PBEsol run on L12 Cu3Pd finished: calculated electronic band gap = 0.0 eV [lab value: Cu3Pd (Fm-3m): band gap = 0 eV (a metal, no gap)]
PBE0@PBE run on Nb2LiNaO6 (space group R3, #146), at 4.5 gigapascals finished: calculated electronic band gap = 5.8 eV